SevenNet-l3i5 (machine-learned potential) predicts that LiNbO3-type InFeO3 (+2% biaxial strain in the (11-20) plane) (remark: not the ground state) has a strain energy per atom of 6.523 meV atom⁻¹ and an average in-plane stress (σ_xx + σ_yy)/2 (tensile > 0) of 4.329 GPa.
PET-OMAD-S (machine-learned potential) predicts that W3Ag in P2/m (+1% biaxial strain in the (010) plane) has a strain energy per atom of 4.188 meV atom⁻¹ and an average in-plane stress (σ_xx + σ_yy)/2 (tensile > 0) of 4.100 GPa.
DFT (r2SCAN) predicts that alpha-gallium(III) nitride (+2% biaxial strain in the (0001) plane) has a strain energy per atom of 12.22 meV atom⁻¹ and an average in-plane stress (σ_xx + σ_yy)/2 (tensile > 0) of 8.328 GPa.
DFT (r2SCAN) gives ZnCd3O4 in P-43m (+1.5% uniaxial strain along [001]) a strain energy per atom of 0.251 meV atom⁻¹ and a longitudinal stress in uniaxial tension (+) or compression (−) of 0.401 GPa.
MACE-MPA-0 (machine-learned potential) predicts that scandium pyrogermanate in Fd-3m (-0.8% biaxial strain in the (111) plane) has a strain energy per atom of 1.418 meV atom⁻¹ and an average in-plane stress (σ_xx + σ_yy)/2 (tensile > 0) of -2.751 GPa.
DFT-PBEsol predicts that GeSi2 in P-3m1 (-2% biaxial strain in the (0001) plane) has a strain energy per atom of 11.28 meV atom⁻¹ and an average in-plane stress (σ_xx + σ_yy)/2 (tensile > 0) of -4.395 GPa.
GFN1-xTB (tight binding) predicts that delta′-Ti2N in I41/amd (-0.8% biaxial strain in the (001) plane) has a strain energy per atom of 0.897 meV atom⁻¹ and an average in-plane stress (σ_xx + σ_yy)/2 (tensile > 0) of -1.819 GPa.
PW91 predicts that a two-dimensional crystal of tin(II) selenide (+2% biaxial strain in its plane) has a strain energy per atom of 4.826 meV atom⁻¹ and an average in-plane stress σ_2D (+ tensile, − compressive) of 0.871 N/m.
DFT-PBEsol predicts that alpha-gallia (+2.4% uniaxial strain along [11-20], other dimensions held) has a strain energy per atom of 5.598 meV atom⁻¹ and a longitudinal stress in uniaxial tension (+) or compression (−) of 8.737 GPa.
MACE-MPA-0 (machine-learned potential) gives eta-Hf3N2 in R-3m (-1% uniaxial strain along [0001]) a strain energy per atom of 1.261 meV atom⁻¹ and a longitudinal stress in uniaxial tension (+) or compression (−) of -2.954 GPa.
PET-MAD-S 1.6 (machine-learned potential) predicts that SrCd2As2 in P-3m1 (+1% uniaxial strain along [1-100]) has a strain energy per atom of 0.640 meV atom⁻¹ and a longitudinal stress in uniaxial tension (+) or compression (−) of 0.800 GPa.
Buckingham (force field) gives titania in P3121 (+1.6% uniaxial strain along [1-100], other dimensions held) a strain energy per atom of 1.526 meV atom⁻¹ and a longitudinal stress in uniaxial tension (+) or compression (−) of 1.426 GPa.